DFT results

## delafossite LaCuO2 in R-3m, +1.5% biaxial strain in the (0001) plane
DFT (PBE) results
energy relative to the unstrained cell: 4.111 meV/atom
mean in-plane stress, positive in tension: 2.345 GPa